DFT results

With r²SCAN+rVV10, we obtain for NaLi₂Zn₃P₃ (space group P3m1) (no spin) a formation energy of -0.43 eV per atom.
With r2SCAN meta-GGA, we obtain for Pa2Mo2O11 (space group Cmm2) a formation energy of -2.90 eV per atom.
With r²SCAN+rVV10, we obtain for UO₂(OH)₂·H₂O (space group Cm) a formation energy of -1.88 eV per atom. Experimentally, UO2(OH)2(H2O) (orthorhombic) has a formation enthalpy of -1827 kJ/mol, or -1.894 eV/atom (298 K).
Calculations on LiCaAs (space group Pnma) with DFT (PBE) yield a formation energy of -1.07 eV per atom.
Calculations on BaLu₂HfO₆ (space group R3) with HSE06 hybrid DFT yield a formation energy of -3.48 eV per atom.
Calculations on PbCuO₃ (space group Cc) with r2SCAN meta-GGA yield a formation energy of -0.83 eV per atom.
Calculations on cesium tantalate (space group P4mm) with r2SCAN meta-GGA yield a formation energy of -2.80 eV per atom.
Calculations on Fe₄N₃ (space group P4̄3m) with r2SCAN meta-GGA yield a formation energy of 0.07 eV per atom.
Calculations on NaLa₂SbO₆ (space group P2₁/c) with DFT (PBE) yield a formation energy of -2.55 eV per atom.
With r²SCAN+rVV10, we obtain for CsAuBrCl₂ (space group I4/mmm) a formation energy of -1.21 eV per atom.
With r2SCAN meta-GGA, we obtain for Sr₄NI₅ (space group C2/m) a formation energy of -1.63 eV per atom.
With DFT (PBE), we obtain for Cs₄NiAu₃O (space group Cm) a formation energy of -0.40 eV per atom.
With r2SCAN meta-GGA, we obtain for Ba₄Fe₃ZrO₁₂ (space group P4/mmm) a formation energy of -2.54 eV per atom.
Calculations on LaAuGa2 (space group Cmcm) with r²SCAN+rVV10 yield a formation energy of -0.75 eV per atom.
Calculations on rubidium oxide (space group P4₂/mnm) with r²SCAN+rVV10 yield a formation energy of -1.04 eV per atom. In experiments on Rb2O (cubic, Fm-3m), the formation enthalpy is -337 kJ/mol (298 K).
Calculations on MgGeTeO6 (space group P312) with r2SCAN meta-GGA yield a formation energy of -1.79 eV per atom.
Calculations on TiTeI (space group P3̄m1) with rev-vdW-DF2 yield a formation energy of -0.70 eV per atom.
With r²SCAN+U+rVV10, we obtain for AgFe₂OCl₅ (space group Cm) a formation energy of -0.99 eV per atom.
With r2SCAN meta-GGA, we obtain for CsNbO3 (space group P-1) a formation energy of -2.72 eV per atom.
With HSE06 hybrid DFT, we obtain for LuAP (space group P6₃/mmc) a formation energy of -3.27 eV per atom.
With r2SCAN meta-GGA, we obtain for Sc₃BC₄ (space group Immm) a formation energy of -0.28 eV per atom.
With r2SCAN meta-GGA, we obtain for RbBa₂Ta₃O₁₀ (space group P4/mmm) a formation energy of -3.16 eV per atom.
Calculations on Sn9Si16O30S20 (space group C2) with r²SCAN+rVV10 yield a formation energy of -2.00 eV per atom.
With DFT (PBEsol), we obtain for Mn₂SiB₂ (space group Cmmm) a formation energy of -0.42 eV per atom.